formula  symmetry  case  method  result
In2Ga2As3Sb  P3m1  +0.5% biaxial strain in the (0001) plane  PBEsol  frequency of the lowest Γ-point optical mode (negative values denote imaginary frequencies) 27.92 cm-1
ordered AlAs₀.₅Sb₀.₅  P4̄m2  -  PBEsol  frequency of the lowest Γ-point optical mode (negative values denote imaginary frequencies) 73.25 cm-1
ordered In₀.₂Ga₀.₈As₀.₈Sb₀.₂  Imm2  -  r2SCAN  frequency of the lowest Γ-point optical mode (negative values denote imaginary frequencies) 49.64 cm-1; orientation-averaged phonon thermal conductivity at room temperature 18.84 W/(m K); directionally averaged lattice thermal conductivity at room temperature without isotope scattering 19.08 W/(m K)
InSc₃Ag₂  P4/mmm  -  PBEsol  frequency of the lowest Γ-point optical mode (negative values denote imaginary frequencies) 77.43 cm-1